Calculated properties

1. amorphous HfO2 with 6.7 F per nm², C atom (bonded to 3 H and Al, and to Hf of the surface) of intact adsorbed AlMe3, coverage 0.84 per nm²: r2SCAN+rVV10 (remark: one small patch, and a learned potential made the glass; the surface is metastable, as it has a lower form) d(C–H) 1.10 Å, d(C–Al) 2.05 Å, C–Hf(surf) bond length 2.61 Å, z coordinate relative to the highest non-hydrogen atom of the slab without adsorbate -1.2 Å